First-principles data

Formula; Space group; Case; Method; Remark; Result
Ag3BiSe4; #38; -; MACE-MPA-0 (machine-learned potential); -; mean atomic volume 27.3 Å3/atom
SrCd2N2; P-3m1; -; RPA@r2SCAN; -; E_form -0.09 eV/atom
PdAuAl2; #123; -; PET-MAD-S 1.6 (machine-learned potential); -; bulk modulus B_0 144 GPa
rubidium hexachlorostannate; #225; in the unit cell of K2SnCl6; GGA-PBEsol; -; electron band mass 0.43 m_e
ZrRuCoGa; #216; -; GGA-PBEsol; -; wavenumber of the lowest-lying optical phonon at the Brillouin zone centre (negative if imaginary) 195.9 1/cm
nickel selenate; #63; -; r²SCAN; not the ground state; E_form -0.88 eV/atom
ordered Sn0.25Ge0.75Se0.75Te0.125S0.125; #44; -; vdW-DF-cx; doubtful: it includes the strain energy of another functional's geometry; E_form -0.31 eV/atom
KTlCa2Br6; #146; -; PET-OMAD-S (machine-learned potential); without LO-TO splitting; highest phonon wavenumber at q = 0 (without LO–TO splitting) 197 1/cm